Simulation summary

SnSi2CGe2 [Cm], (010) surface, 5.5 Å film / DFT (LDA) (remark: doubtful: it includes the strain energy of another functional's geometry) / surface energy σ: 1.09 J/m2